crystal & space group & case & method & remark & result \\
\hline
alpha-Al$_{2}$O$_{3}$ & - & Au at an interstitial site, ground-state configuration along the migration path & r2SCAN meta-GGA & not checked against measurements & minimum principal component of the elastic dipole tensor, charge state +1, Fermi level at the valence band maximum (positive for expansion) 29.5 eV; elastic dipole tensor, middle principal component, q = +1, E$_{F}$ at VBM, positive if the defect expands the lattice 34.0 eV; maximum eigenvalue of the elastic dipole tensor P$_{ij}$ for q = +1 and E$_{F}$ = E$_{VBM}$ (positive = expansive) 52.1 eV \\
ferroelectric orthorhombic HfO$_{2}$ & - & Sr-H pair (Sr$_\text{Hf}$–H$_\text{i}$), lowest-energy structure taken separately for each charge & DD-r²SCAN & not checked against measurements & minimum principal component of the elastic dipole tensor, charge state -3, Fermi level at the valence band maximum (positive for expansion) 16.1 eV; elastic dipole tensor, middle principal component, q = -3, E$_{F}$ at VBM, positive if the defect expands the lattice 23.4 eV; maximum eigenvalue of the elastic dipole tensor P$_{ij}$ for q = -3 and E$_{F}$ = E$_{VBM}$ (positive = expansive) 37.5 eV \\
hexagonal La2O3 & P-3m1 & interstitial Br, in the lowest form on its migration path & HSE06 hybrid DFT & not checked against measurements & minimum principal component of the elastic dipole tensor, charge state +1, Fermi level at the valence band maximum (positive for expansion) 22.9 eV; elastic dipole tensor, middle principal component, q = +1, E$_{F}$ at VBM, positive if the defect expands the lattice 25.9 eV; maximum eigenvalue of the elastic dipole tensor P$_{ij}$ for q = +1 and E$_{F}$ = E$_{VBM}$ (positive = expansive) 31.4 eV \\
Ge-I & - & Sn-vacancy complex (Sn$_\text{Ge}$–Va$_\text{Ge}$), lowest-energy structure taken separately for each charge & r2SCAN meta-GGA & - & minimum principal component of the elastic dipole tensor, charge state -2, Fermi level at the valence band maximum (positive for expansion) -20.6 eV; elastic dipole tensor, middle principal component, q = -2, E$_{F}$ at VBM, positive if the defect expands the lattice 0.7 eV; maximum eigenvalue of the elastic dipole tensor P$_{ij}$ for q = -2 and E$_{F}$ = E$_{VBM}$ (positive = expansive) 0.7 eV \\
zinc-blende GaAs & - & As-Cu pair (As$_\text{Ga}$–Cu$_\text{Ga}$), lowest-energy structure taken separately for each charge & r2SCAN meta-GGA & - & minimum principal component of the elastic dipole tensor, charge state -1, Fermi level at the valence band maximum (positive for expansion) -0.5 eV; elastic dipole tensor, middle principal component, q = -1, E$_{F}$ at VBM, positive if the defect expands the lattice 1.6 eV; maximum eigenvalue of the elastic dipole tensor P$_{ij}$ for q = -1 and E$_{F}$ = E$_{VBM}$ (positive = expansive) 1.6 eV \\
monoclinic ZrO$_{2}$ & P2$_{1}$/c, #14 & Hf at an interstitial site, ground-state configuration along the migration path & HSE06 hybrid DFT & a rival form or path lies close; not checked against measurements & minimum principal component of the elastic dipole tensor, charge state +2, Fermi level at the valence band maximum (positive for expansion) 10.1 eV; elastic dipole tensor, middle principal component, q = +2, E$_{F}$ at VBM, positive if the defect expands the lattice 23.5 eV; maximum eigenvalue of the elastic dipole tensor P$_{ij}$ for q = +2 and E$_{F}$ = E$_{VBM}$ (positive = expansive) 25.5 eV \\
wurtzite GaN & P6$_{3}$mc, #186 & Ca-Mn pair (Ca$_\text{Ga}$–Mn$_\text{Ga}$), lowest-energy structure taken separately for each charge & DD-r²SCAN & not checked against measurements & lowest principal value of the force dipole tensor at defect charge q = 0 (positive when it dilates the crystal) 7.6 eV; second-largest principal component of the elastic dipole tensor for charge state 0 (positive if the defect expands the lattice) 13.7 eV; highest principal component of the elastic dipole tensor, P$_{max}$ (charge state 0, positive for expansion of the host) 17.9 eV \\
α-quartz SiO2 & P3221 & B on Si's site next to Hf on Si's site, in its lowest form at each charge & r2SCAN meta-GGA & not checked against measurements & minimum principal component of the elastic dipole tensor, charge state -1, Fermi level at the valence band maximum (positive for expansion) -2.7 eV; elastic dipole tensor, middle principal component, q = -1, E$_{F}$ at VBM, positive if the defect expands the lattice 0.8 eV; maximum eigenvalue of the elastic dipole tensor P$_{ij}$ for q = -1 and E$_{F}$ = E$_{VBM}$ (positive = expansive) 7.9 eV \\